First-principles data

When O8SiTe2 (space group P21, monoclinic) is calculated with DFT-HSE06, the theoretical E_g is 3.2 eV.